With r²SCAN + T-matrix and Boltzmann transport, we obtain for a titanium dopant on an indium site in zinc-blende InP (charge +1, no free-carrier scattering, 1e20 defects/cm³) (remark: this method missed its lab check on dopants that give free carriers) a lattice thermal conductivity at 300 K (with only the defect's mass change) of 39.6 W/(m K).

With ωB97M-V/SMD//B3LYP-D4, we obtain for the rupture of the Ge–H bond of the Ge model cluster GeH(GeH3)(OH)–H by HF(aq) (3 further explicit waters, etchant at 1 mol/L, direct path with no adduct) (remark: this method missed its lab check; the change with temperature is unreliable; ωB97M-V's barriers for Ge and SiGe are far above those from measured etch rates) a Gibbs energy barrier at 80 °C (largest rise from the reactants or any minimum reached first) of 133.8 kJ/mol and a log10 of the Eyring rate per bond in s⁻¹ (80 °C, 1 mol/L of etchant) of -6.9.

With DFT (PBEsol), we obtain for an adatom of aluminum on the C2/m CuAl(100) surface with a top layer of both aluminum and copper (ideal cut, lowest-energy termination, cell with β = 125°) (remark: the same calculation in r2SCAN missed its lab check on pure metals' adatoms; this ideal face wouldn't be stable in equilibrium) a migration barrier (along [0-10]) of 0.35 eV and an activation energy of diffusion, formation plus migration (along [0-10], stoichiometric crystal at 300 °C) of 0.66 eV.

With r²SCAN+rVV10, we obtain for aniline adsorbed on model native oxide of Cu: Cu2O(100), bridging OH coverage 5.6 per nm² (1.43 nm² cell) (remark: not checked against measurements) a molecular adsorption energy (negative if bound) of -0.91 eV.

Calculations on CHNH2 adsorbate on the aluminum-terminated (001) face of θ-CuAl2 with rev-vdW-DF2 yield a shortest bond from adsorbate C to surface Al of 2.02 Å, a shortest bond from adsorbate N to surface Al of 2.04 Å, a C-H bond length within the adsorbate of 1.10 Å, a C-N bond length within the adsorbate of 1.51 Å and a N-H bond length within the adsorbate of 1.03 Å.

Calculations on the unimolecular decomposition of the free SiOBr2 cation to Br + SiOBr⁺ with ωB97M-V//ωB97X-D3(BJ) (remark: not checked against measurements) yield a dissociation energy at 0 K of 2.21 eV.

Calculations on an O atom (bonded to 2 In, 1 Ga and 1 Zn; 3.96 Å from the defect) at an O vacancy (charge +2; the missing O was bonded to 1 In and 2 Ga; nearest metals Ga at 2.0 Å, In at 2.1 Å, Ga at 2.3 Å, Zn at 2.7 Å and In at 3.4 Å) in amorphous In-Ga-Zn-O (In:Ga:Zn = 3:1:1) with DFT (r2SCAN) (remark: not checked against measurements; a learned potential made the glass; without the cell's charged background, about 0.2 eV higher per unit of positive charge; with the core hole its sign may differ) yield an initial-state O 1s binding-energy shift (relative to its element's mean in the defect-free film) of 0.38 eV and an initial-state O 1s binding-energy shift (relative to the same atom without the defect) of -0.43 eV.

With DFT (r2SCAN), we obtain for F at the [1-210](10-11) STGB in hcp Ru (tilt axis [1-210], boundary plane (10-11)) (most stable site, one solute atom per 0.66 nm²) a shortest F-Ru distance from the solute of 2.15 Å, a Bader charge of the F solute of -0.71 e and a Voronoi volume of the F solute of 14.0 Å³.

With DFT (r2SCAN), we obtain for Mo_i in amorphous Ti42C17N41 (relaxed from the largest voids, mean over sites) (remark: a learned potential made the glass) a Bader charge of Mo (at the easiest hop's saddle) of 1.16 e, a Bader volume of Mo (at the easiest hop's saddle) of 15.0 Å³, a magnetic moment of Mo (at the easiest hop's saddle) of 0.3 μB and a distance from Mo to its nearest atom (at the easiest hop's saddle) of 2.02 Å.

Calculations on the gas-phase reaction SiCl3(CH2CH2CH3) + Si(OH)(CH3)(OSiH3)2 → Si(CH3)(OSiH3)2(OSiCl2(CH2CH2CH3)) + HCl (second reactant: a molecular model of a silanol beside a methyl; surface modeled: a low-k organosilicate) with r²SCAN-D4//ωB97X-D3(BJ) (remark: not checked against measurements) yield a reaction enthalpy at 298 K of -43.3 kJ/mol.

Calculations on diffusion of the Al vacancy along the Σ5 (310)[001] symmetric tilt grain boundary in CsCl-type IrAl with DFT (PBEsol) (remark: not checked against measurements) yield a migration barrier (along [001]) of 1.01 eV, a migration barrier (along [1-30]) of 3.49 eV, a migration barrier in the easiest direction minus the bulk's of -1.44 eV and a migration barrier in the easiest direction minus the bulk's, plus the segregation energy of -1.12 eV.

Calculations on the reaction NH3(g) → NH2* + H* (dissociative adsorption; NH2 goes to the Al atom and H to the N atom) at two bonded surface atoms (bare Al and bare N) on clean (10-10) face of GaN (1.32 nm² cell) with RPBE//r²SCAN+rVV10 (remark: not checked against measurements) yield an adsorption energy before reaction (negative if bound) of -1.41 eV.

With r²SCAN+rVV10, we obtain for monoclinic ZrO2 (P21/c) alloyed with Sc and Ta at 3.12% and 3.12% of the metal sites, respectively (stress-free, one quasi-random Zr30ScTaO64 cell) a mean Born effective charge of Sc of 4.03 e, a mean Born effective charge of Zr of 5.31 e, a mean Born effective charge of Ta of 6.28 e and a mean Born effective charge of O of -2.65 e.

Calculations on (cyclopentadienyl)tris(dimethylamido)hafnium adsorbed on a full inhibitor layer of acetic acid (bound by AcOH + OH* → C2H3O2* + H2O; 6.7 per nm²) on a-HfO2 (6.7 OH/nm²) (1.19 nm² cell, gas at 10 Pa) with transition-state theory on HSE06-D3(BJ)//r²SCAN+rVV10 (remark: not checked against measurements; one patch of a glass that a learned potential made; with estimated vibrations) yield a log10 of the equilibrium fractional coverage by the intact molecule, ignoring reactions (250 °C) of -7.1.

With LC-ωPBE, we obtain for a threefold-coordinated Ga with a dangling bond, bonded to two As and one O, near the interface of Al2O3 on the Ga-terminated GaAs(001) surface (0.8 Å into the GaAs from interface 1, the upper cation-terminated (001) face of GaAs against Al2O3, total charge 0, reaction: Ga• + H2O → Ga-OH + H) (remark: one path at one site in one model; the released atom ends up bonded, not free; an end point may not be fully relaxed; more than one step, with one saddle converged; not checked against measurements) an energy of the transition state relative to the neutral dangling bond alone and H2O in the gas of 0.44 eV.

Calculations on SrTl2 (P63/mmc) (r2SCAN structure) with HSE06 + Boltzmann transport with a constant mean free path (remark: the same calculation in r2SCAN missed its lab check) yield an ordinary weak-field Hall coefficient at 295 K (negative if electron-like) (field along a) of -35.3 ×10⁻¹⁰ m³/C, an ordinary weak-field Hall coefficient at 295 K (negative if electron-like) (field along c) of -15.4 ×10⁻¹⁰ m³/C and an ordinary weak-field Hall coefficient at 295 K (negative if electron-like) (averaged over directions) of -28.7 ×10⁻¹⁰ m³/C.